Calculated properties

At the r2SCAN on r2SCAN+rVV10 geometries level, an N atom (in Cl2H2NSi; bonded to 2 H and Si; donating an H bond to N) of the adsorbed product of the step N-SiCl3* + NH3 → N-SiCl2(NH2)* + HCl (earlier: SiCl4 binds at N-H and loses Cl as HCl) on β-Si3N4(0001) (6.0 NH2/nm², 6.0 NH/nm²) (at a coverage of 0.67/nm²) (remark: the product may have lower forms) shows a ground-state partial charge on N from Bader analysis of -1.67 e, a net Bader charge of the core-ionized nitrogen atom, core-hole charge included of -1.45 e and a number of electrons gained by the adsorbate on core-hole formation from Bader analysis, which overestimates the charge transfer of 0.15.

According to DFT (r2SCAN), As incorporated on the Al sublattice in AlN (charge 0, atom: N with 3 Al at 1.90 to 1.93 Å and 1 As at 1.94 Å, 1.9 Å from the defect) has a ground-state q_Bader(N) of -2.06 e and a Δq_Bader(N) relative to the pristine bulk of 0.34 e.

At the r2SCAN on r2SCAN+rVV10 geometries level, an N atom (in C6H6N; bonded to H and C, and to Ru of the surface) of the adsorbed product of the step aniline → NHPh* + H* (aniline dissociates at a bond to H) on clean Ru(0001) surface (at a coverage of 0.99/nm²) (remark: the product may have lower forms) shows a ground-state partial charge on N from Bader analysis of -1.20 e, a net Bader charge of the core-ionized nitrogen atom, core-hole charge included of -1.20 e and a number of electrons gained by the adsorbate on core-hole formation from Bader analysis, which overestimates the charge transfer of 0.74.

At the r2SCAN on r2SCAN+rVV10 geometries level, an N atom (bonded to 2 C and Si; one of 3 alike) of intact adsorbed SiH(NMe2)3 on bare Ir(111) (coverage 0.98 per nm²) (remark: at best metastable, as a reacted form is lower) shows a ground-state partial charge on N from Bader analysis of -1.58 e, a net Bader charge of the core-ionized nitrogen atom, core-hole charge included of -1.34 e and a number of electrons gained by the adsorbate on core-hole formation from Bader analysis, which overestimates the charge transfer of 0.47.

According to DFT (r2SCAN), a N–C defect pair (N_O–C_O) in α-Al2O3 [R-3c] (charge -1, atom: N with 3 Al at 1.83 to 1.91 Å and 1 C at 1.85 Å, part of the defect) has a ground-state q_Bader(N) of -1.89 e.

At the r2SCAN on r2SCAN+rVV10 geometries level, an N atom (bonded to 2 C and Zr, and to Hf of the surface) of intact adsorbed ZrCp(NMe2)3 on amorphous HfO2 surface with OH at an areal density of 6.7 nm⁻² (at a coverage of 0.84/nm²) (remark: one small patch, and a learned potential made the glass; a bond of the surface opens) shows a ground-state partial charge on N from Bader analysis of -1.27 e, a net Bader charge of the core-ionized nitrogen atom, core-hole charge included of -1.20 e and a number of electrons gained by the adsorbate on core-hole formation from Bader analysis, which overestimates the charge transfer of 0.16.

According to r2SCAN on r2SCAN+rVV10 geometries, an N atom (bonded to 3 H, and to Zn of the surface; donating an H bond to O) of intact adsorbed NH3 on bare amorphous InGaZnO4 substrate (at a coverage of 0.86/nm²) (remark: one small patch, and a learned potential made the glass) has a ground-state partial charge on N from Bader analysis of -1.29 e, a net Bader charge of the core-ionized nitrogen atom, core-hole charge included of -1.26 e and a number of electrons gained by the adsorbate on core-hole formation from Bader analysis, which overestimates the charge transfer of 0.23.

At the r2SCAN on r2SCAN+rVV10 geometries level, an N atom (in C6H18HfN3; bonded to 2 C and Hf, and to La of the surface) of the adsorbed product of the step Hf(NMe2)4 → Hf(NMe2)3* + NMe2* on clean hexagonal La2O3(0001) (at a coverage of 0.83/nm²) (remark: the product may have lower forms; a little less sure, as it converged slowly) shows a net Bader charge of the core-ionized nitrogen atom, core-hole charge included of -1.21 e and a number of electrons gained by the adsorbate on core-hole formation from Bader analysis, which overestimates the charge transfer of 0.20.

At the r2SCAN on r2SCAN+rVV10 geometries level, an N atom (in C6H18HfN3; bonded to 2 C and Hf, and to Ga of the surface) of the adsorbed product of the step Hf(NMe2)4 → Hf(NMe2)3* + NMe2* on clean GaAs(110) (at a coverage of 0.74/nm²) (remark: the product may have lower forms) shows a ground-state partial charge on N from Bader analysis of -1.26 e, a net Bader charge of the core-ionized nitrogen atom, core-hole charge included of -1.21 e and a number of electrons gained by the adsorbate on core-hole formation from Bader analysis, which overestimates the charge transfer of 0.30.

According to r2SCAN on r2SCAN+rVV10 geometries, an N atom (in C2H6N; bonded to 2 C, and to 2 Ga of the surface) of the adsorbed product of the step SiMe3(NMe2) → SiMe3* + NMe2* on bare β-Ga2O3(010) (coverage 0.73 per nm²) (remark: the surface is metastable, as it has a lower form; the product may have lower forms) has a ground-state partial charge on N from Bader analysis of -1.25 e, a net Bader charge of the core-ionized nitrogen atom, core-hole charge included of -1.20 e and a number of electrons gained by the adsorbate on core-hole formation from Bader analysis, which overestimates the charge transfer of 0.39.

At the DFT (r2SCAN) level, a H–P defect pair (H_i–P_Si) in sinoite (Si2N2O) (charge state -2) shows a partial charge q from Bader analysis of one N atom 1.7 Å away from the defect center, the lower in signed value of 2 types there of -2.19 e, a Bader charge of one N atom 1.7 Å from the defect center (higher value of the 2 types at that distance) of -2.10 e, a Bader atomic charge at a single N site (distance to defect centre: 1.8 Å) of -2.21 e, a Bader atomic charge at a single O site (distance to defect centre: 2.1 Å) of -1.53 e, a Bader atomic charge at a single Si site (distance to defect centre: 2.7 Å) of 3.13 e and an avg. Bader charge (3 Si sites, 2.9 Å from defect center) of 3.11 e.

At the DFT (r2SCAN) level, a Pt interstitial in GaN (charge 0, atom: N with 3 Ga at 1.87 to 1.96 Å and 1 Pt at 2.05 Å, 2.0 Å from the defect) shows a ground-state q_Bader(N) of -1.46 e and a Δq_Bader(N) relative to the pristine bulk of 0.15 e.